First-principles data

When Mg6PtAg2 [P-3m1] is calculated with r2SCAN, the platinum 5d density of states at the Fermi energy per eV per platinum atom is 0.16 and the silver 4d density of states at the Fermi energy per eV per silver atom is 0.028. We ran r2SCAN on La2Ni3IrGe4 [P4mm] and found that its width of the hyperbolic frequency range is 0.00 eV and its absorptive part ε2 of the interband dielectric function averaged from 800 to 2500 nm is 37. When SrAg7F12 [Cm] is calculated with r2SCAN, the average atomic basin volume of silver from Bader analysis is 18.2 Å³, the average atomic basin volume of strontium from Bader analysis is 16.5 Å³ and the average atomic basin volume of fluorine from Bader analysis is 13.1 Å³. When MgPd9Bi2 [P4/mmm] is calculated with r2SCAN, the distance between the nearest magnesium and palladium atoms is 2.79 Å, the shortest Pd–Pd bond length is 2.79 Å and the distance between the nearest palladium and bismuth atoms is 2.83 Å.